Simulation summary

At the DFT (PBEsol) level, Cu at the Σ9 (114)[1-10] symmetric tilt grain boundary in bcc W (1.17 solute atoms per nm²) (remark: the same calculation in r2SCAN missed its lab check) shows an impurity segregation energy at its preferred segregation site, relative to its preferred site in bulk tungsten (negative if bound) of -1.17 eV.